Calculated properties

The reaction AlCl2* + F* → Al vacancy + AlFCl2(g) at a top Al atom (originally bonded to 5 F) on non-crystalline AlF3 (surface area of 1.39 nm² per cell) was studied in HSE06-D3(BJ)//r2SCAN+rVV10 (remark: not checked against measurements; one site of one small amorphous model), where its desorption energy of the etch product equals 3.68 eV.